First-principles data

At the r2SCAN meta-GGA level, Sc6Ni2Cu (Immm) shows a states at the Fermi level per eV per atom of its element (Sc 3d) of 1.15, a states at the Fermi level per eV per atom of its element (Ni 3d) of 0.31 and a states at the Fermi level per eV per atom of its element (Cu 3d) of 0.17.